Compound & Case & Method & Remark & Fermi level above the amorphous InGaZnO$_4$ VBM at which charge states +7 and +5 have equal formation energy [eV] \\
\hline
C on O's site with added H near the interface of amorphous SiO2 on amorphous InGaZnO4 & 4.0 Å into the amorphous InGaZnO4 from interface 1 & TASK & one site in one model; the glass itself may hold the carrier; the passivant doesn't stay bonded at the defect; includes a wider rearrangement of the stack; an unsure charge correction; its depth differs with its charge; the same calculation in HSE06 missed its lab check & 1.53 \\